DFT results

Within r²SCAN+rVV10, tetragonal GeS2 (I-42d) is found to have a total magnetic moment per atom of 0.00 μB/atom.

Pd5Mn (P-62m) was studied in r2SCAN (remark: the magnetic order is undecided), where its total magnetic moment per atom equals 0.93 μB/atom.